First-principles data

TiAs2O7 (P21/c) was studied in r2SCAN, where its net spin moment equals 0.00 μB/atom. Sr2ZnO3 (Immm) was studied in r2SCAN, where its net spin moment equals 0.00 μB/atom. Within r2SCAN, Li2SiH6 (P42/mnm) is found to have a net spin moment of 0.00 μB/atom. Hf4Si3As5 (P-42m) was studied in r2SCAN, where its net spin moment equals 0.00 μB/atom. gadolinium orthoferrite (GdFeO3) was studied in r2SCAN (remark: the magnetic order is undecided), where its net spin moment equals 0.00 μB/atom. Measurements on it find a saturation moment per atom of 0.0098 μB (orthoferrite, in a saturating field, weak ferromagnetic moment of canted antiferromagnet). NaCu5 (P6/mmm) was studied in r2SCAN, where its net spin moment equals 0.00 μB/atom. Within HSE06, RbTlTi2O5 (Cm) is found to have a net spin moment of 0.00 μB/atom. Ca5Mg4N6 (C2/m) was studied in r2SCAN, where its net spin moment equals 0.00 μB/atom. Within r2SCAN, Ti2FeCo3Ga2 (Pn-3m) is found to have a net spin moment of 0.00 μB/atom. TiV9O10 (C2/c) was studied in r2SCAN+U, where its net spin moment equals 0.05 μB/atom. GaThO (Cmcm) was studied in PBEsol, where its net spin moment equals 0.00 μB/atom. LiP3H2 (Cc) was studied in HSEsol, where its net spin moment equals 0.00 μB/atom. Within r2SCAN, CuCrTi2S6 (Cm) is found to have a net spin moment of 0.00 μB/atom. Ca2Y2O5 (Cmcm) was studied in PBE0, where its net spin moment equals 0.00 μB/atom. MoCoNi2 (Pmmn) was studied in r2SCAN, where its net spin moment equals 0.00 μB/atom. Ag2RuNbO6 (C2) was studied in r2SCAN, where its net spin moment equals 0.00 μB/atom. Within r2SCAN, Ba2RuGe3 (P-62m) is found to have a net spin moment of 0.00 μB/atom. Within r2SCAN+rVV10, In3AlS6 (I41/amd) is found to have a net spin moment of 0.00 μB/atom. Within r2SCAN, TaNiAl (F-43m) is found to have a net spin moment of 0.00 μB/atom. Within r2SCAN, NiZn4 (Im-3m) is found to have a net spin moment of 0.00 μB/atom. 4H-SiC (P63mc) was studied in HSE06, where its net spin moment equals 0.00 μB/atom. NiCuSb2 (Pmma) was studied in r2SCAN, where its net spin moment equals 0.00 μB/atom. Within r2SCAN, KAgHgGeS4 (I-4) is found to have a net spin moment of 0.00 μB/atom. Ba3Ni2Cr(P2O7)3 (P-1) was studied in r2SCAN+U (remark: the magnetic order is undecided), where its net spin moment equals 0.12 μB/atom. Within r2SCAN+U, CoAuO2 (P63/mmc) is found to have a net spin moment of 0.00 μB/atom. Within r2SCAN+rVV10, InAlTeO6 (P-31c) is found to have a net spin moment of 0.00 μB/atom. Within r2SCAN, Zr16Cd5Ga5N8 (P-6m2) is found to have a net spin moment of 0.00 μB/atom. Ba3Ga2N4 (Pnna) was studied in r2SCAN+rVV10, where its net spin moment equals 0.00 μB/atom. Within r2SCAN, Fe5As4 (I4/m) is found to have a net spin moment of 1.26 μB/atom. CaMg2Mn2(CN2)5 (P-1) was studied in r2SCAN+rVV10, where its net spin moment equals 0.00 μB/atom. Within r2SCAN, Ba6Ag5Te9 (Cm) is found to have a net spin moment of 0.00 μB/atom. LiY7Cu15TaO32 (P1) was studied in r2SCAN+U (remark: the magnetic order is undecided), where its net spin moment equals 0.14 μB/atom.